bare Ru(0001) surface, surface Ru atom (bonded to 9 Ru, and to C of the adsorbate; 0.1 Å above the adsorbate-free surface's top heavy atom; one of 2 alike) beside intact adsorbed benzotriazole, θ = 0.99 nm⁻² / r2SCAN ΔSCF on r2SCAN+rVV10 geometries (remark: its lab check passed, but had no case like this) / EB(Ru 3d5/2) (EF = 0, calibrated to one experimental line) 279.57 eV / Ru 3d5/2 chemical shift referenced to the substrate's own Ru 3d5/2 line -0.42 eV / initial-state term of ΔEB(Ru 3d5/2) relative to the substrate line -0.37 eV / final-state term of ΔEB(Ru 3d5/2) relative to the substrate peak -0.05 eV